{"formula": "a-SiO2 terminated by OH at an areal density of 4.1 nm⁻²", "case": "band of the bend of OH bonded to Si (mixed with the motion of the slab's own bonds; the lower in wavenumber of 2 such; one mode per cell) at the reacting site before the step O-H* + Si(nPr)Cl3 → O-Si(nPr)Cl2* + HCl, 1.5 nm² supercell", "xc": "rev-vdW-DF2", "remark": "not checked against measurements; one small patch, and a learned potential made the glass; less sure, as it couples to atoms that were held", "infrared intensity (per cell, field normal to the surface) [km/mol]": 20}